Crystal & System & Functional & Remark & Charge state with minimum formation energy at the Si$_{0.75}$Ge$_{0.25}$ VBM [e] & Most stable defect charge when the Fermi energy is at the bottom of the Si$_{0.75}$Ge$_{0.25}$ conduction band [e] \\
\hline
near-interface V_Ge in a SiO$_{2}$/Si$_{0.75}$Ge$_{0.25}$(001) stack (Si$_{0.75}$Ge$_{0.25}$ strained to the Si lattice) & 2.1 Å into the Si0.75Ge0.25 from interface 1, at a site bonded to 1 Ge + 3 Si & DFT (r2SCAN) & one site in one model; shallow levels aren't counted; the defect moves or rebonds away from this site; includes a wider rearrangement of the stack; a lower state of another sort isn't counted & 0.00 & -2 \\
a Si dangling bond (backed by two Si and one Ge) near the interface of HfO2/SiO2 on Si0.75Ge0.25(001) strained to Si & 0.5 Å into the Si0.75Ge0.25 from interface 1, the upper (001) face of Si0.75Ge0.25 against SiO2 & hybrid DFT (HSE06) & one site in one model; shallow levels aren't counted & 0.00 & -1 \\
interstitial H near the Si$_{0.75}$Ge$_{0.25}$/Si(001) heterointerface, Si$_{0.75}$Ge$_{0.25}$ coherent with the Si substrate & 4.1 Å into the Si0.75Ge0.25 from interface 1, bonded to 1 Ge + 1 Si at charge +1, bonded to 1 Si at charge -1 & HISS & one site in one model; shallow levels aren't counted & 1 & -1 \\